DFT results

We ran DFT (r2SCAN) on Hf₃Au₄ (#148) and found that its D(E) averaged from about 0.4 eV below to about 0.4 eV above EF is 0.747 states/eV per atom.
We ran PBE+D3(BJ) on TaW₃S₇Se (#156) (+3% (0001) biaxial strain, out-of-plane dimension fixed) and found that its D(E) averaged from about 0.4 eV below to about 0.4 eV above EF is 0.180 states/eV per atom, its E(ε) − E(0) is 26.81 meV/atom and its ⟨σ∥⟩ (tension positive) is 7.618 GPa.